Calculated properties

At the PET-OMAD-S (machine-learned potential) level, TaNbN in Cm shows a Voigt–Reuss–Hill shear modulus of 114.8 GPa and an aggregate Young's modulus Y (VRH) of 298.5 GPa.
At the PET-MAD-S 1.6 (machine-learned potential) level, hexagonal Pd$_2$SeTe in P$\bar{6}$m2 ((0001) biaxial strain, ε = +2%) shows a frequency of the lowest Γ-point optical mode (negative values denote imaginary frequencies) of 55.62 cm-1.
At the PBE level, trigonal ZrSiC$_2$ in P3m1 (remark: doubtful) shows a hole effective mass m$_h$* harmonically averaged over directions of 1.187 mₑ.
According to r²SCAN, ZrSe2 in P42/nmc has a ΔH$_f$ of -1.29 eV atom⁻¹.
According to PBEsol, Hf3ZrO8 in I-42m (on the lattice of Hf3TiO8) has a calculated minimum vertical band gap of 4.435 eV.
According to optB88-vdW, hexagonal chromium disilicide has a hole effective mass m$_h$* harmonically averaged over directions of 1.112 mₑ. As measured, it has a hole mass of 3.2 m_e (C40, density-of-states).
At the PBE level, Dy2Fe12P7 in P-6 shows an a-axis lattice constant of 8.949 Å and a cell parameter along the c axis of 3.642 Å.
According to PET-MAD-S 1.6 (machine-learned potential), orthorhombic Au$_2$ClBr in Amm2 has a frequency of the lowest Γ-point optical mode (negative values denote imaginary frequencies) of 21.36 cm-1.